DFT results

DFT-PBEsol run on Pt2FePd5 in I4/mmm (remark: doubtful) finished: enthalpy of mixing ΔH_mix from the Pm-3m end members PtPd3 and PtFe3 = -40.39 meV per atom